DFT results

Q: What does DFT (PBEsol) give for Li2ScInO4 (I-4m2) (remark: without LO-TO splitting)?
A: The highest zone-center phonon frequency is 575 cm⁻¹.

Task: estimate the r²SCAN+rVV10 result for BiVO4 (P4/nbm).
Answer: calculated smallest direct gap 1.603 eV

Task: estimate the WC result for the (11-20) surface of CoNiSi4 (R-3m) (5.7 Å film).
Answer: density of states within about 0.2 eV of the Fermi level 0.574 states/eV per atom

Q: What does MACE-MPA-0 (machine-learned potential) give for the (100) surface of LaRhSi3 (I4mm) (6.4 Å film)?
A: The surface energy is 1.12 J/m².